First-principles data

Within r2SCAN, Hg₃SSe₂ (P3m1, #156) ([0001] axis strained uniaxially by -1%) is found to have an energy relative to the unstrained cell of 0.541 meV/atom and a uniaxial stress, positive in tension of -0.583 GPa.
Within SevenNet-l3i5 (machine-learned potential), VFeCoGa (F4̄3m, #216) ([001] axis strained uniaxially by +1.6%) is found to have an energy relative to the unstrained cell of 0.387 meV/atom and a uniaxial stress, positive in tension of 0.648 GPa.
Y₄Au₃Zn (P4/mmm, #123) (-2% isotropic strain within the (001) plane) was studied in r2SCAN (remark: doubtful), where its energy relative to the unstrained cell equals 7.852 meV/atom.
Within EAM (force field), Co₂NiCu (P2₁/m, #11) ([100] axis strained uniaxially by -3%) is found to have an energy relative to the unstrained cell of 6.244 meV/atom and a uniaxial stress, positive in tension of -5.806 GPa.
COTe (R3m, #160) (+2% axial strain along [112̄0] at fixed cross-section) was studied in rVV10, where its energy relative to the unstrained cell equals 0.390 meV/atom and its uniaxial stress, positive in tension equals 0.231 GPa.
Within SevenNet-l3i5 (machine-learned potential), Ta₄NbMo₅ (P4/mmm, #123) (shear strain of +1.5% between the [100] and [001] directions) is found to have an energy relative to the unstrained cell of 0.625 meV/atom and a shear stress of 0.787 GPa.
Within PET-MAD-S 1.6 (machine-learned potential), valentinite (antimony trioxide) ([001] axis strained uniaxially by -1.5%) is found to have an energy relative to the unstrained cell of 1.120 meV/atom and a uniaxial stress, positive in tension of -1.420 GPa.
Within PBEsol, AgGaSe₂O₈ (C2/m, #12) ([001] axis strained uniaxially by +3.6%) is found to have an energy relative to the unstrained cell of 1.163 meV/atom and a uniaxial stress, positive in tension of 1.048 GPa.